When ReOs3B2 in No. 156 is calculated with r²SCAN, the formation energy is -0.17 eV/atom.

We ran r²SCAN on KIrCd3 in No. 221 and found that its formation energy is -0.04 eV/atom.

We ran r²SCANh on Sr2NbO3N in No. 107 and found that its formation energy is -2.65 eV/atom.

When Ag6PdCl8 in No. 225 is calculated with r²SCAN, the formation energy is -0.63 eV/atom.

We ran r²SCAN+rVV10 on GaAl4As5 in No. 9 and found that its formation energy is -0.56 eV/atom.

When Sb2O3 in No. 84 is calculated with PBE, the formation energy is -1.15 eV/atom. In experiments on Sb2O3 (phase not stated), the formation enthalpy is -715 kJ/mol (298 K).

When Mg5Ni2O8 in No. 71 is calculated with r²SCAN, the formation energy is -2.36 eV/atom.

We ran PBE on Zr3Cu4Ge4 in No. 71 and found that its formation energy is -0.48 eV/atom.